Computed values

## YNiCdSi2 (I-4m2)
MACE-MPA-0 (machine-learned potential) results
elastic stiffness constant C44: 56.89 GPa
νH: 0.279
longitudinal wave speed cL in a polycrystal: 5.403 km s⁻¹
transverse elastic wave velocity in the polycrystal: 2.993 km s⁻¹
Debye temperature (elastic): 381.4 K

## MgSrF2 (R-3m)
DFT-HSE06 results
elastic stiffness constant C44: 21.23 GPa

## HInSe2 (R3m)
DFT-PBEsol results
elastic stiffness constant C44: 1.08 GPa

## CuZn2Al (I-4m2)
PET-OMat-S (machine-learned potential) results
elastic stiffness constant C44: 4.88 GPa
νH: 0.441
longitudinal wave speed cL in a polycrystal: 4.060 km s⁻¹
transverse elastic wave velocity in the polycrystal: 1.321 km s⁻¹
Debye temperature (elastic): 184.8 K

## Hf2Zr2C (P4/mmm)
SevenNet-0 (machine-learned potential) results
elastic stiffness constant C44: 18.12 GPa
νH: 0.371
longitudinal wave speed cL in a polycrystal: 4.422 km s⁻¹
transverse elastic wave velocity in the polycrystal: 2.000 km s⁻¹
Debye temperature (elastic): 250.2 K

## CaMg5P4 (P-3m1)
PET-MAD-S 1.6 (machine-learned potential) results
elastic stiffness constant C44: 39.76 GPa
νH: 0.237
longitudinal wave speed cL in a polycrystal: 6.970 km s⁻¹
transverse elastic wave velocity in the polycrystal: 4.093 km s⁻¹
Debye temperature (elastic): 493.9 K

## Hg4CdS5 (I-4m2)
DFT-PBEsol results
elastic stiffness constant C44: 24.35 GPa
νH: 0.379
longitudinal wave speed cL in a polycrystal: 3.407 km s⁻¹
transverse elastic wave velocity in the polycrystal: 1.507 km s⁻¹
Debye temperature (elastic): 172.3 K

## BaCaS2 (R-3m)
PET-OMAD-S (machine-learned potential) results
elastic stiffness constant C44: 39.22 GPa
νH: 0.261
longitudinal wave speed cL in a polycrystal: 4.940 km s⁻¹
transverse elastic wave velocity in the polycrystal: 2.811 km s⁻¹
Debye temperature (elastic): 310.5 K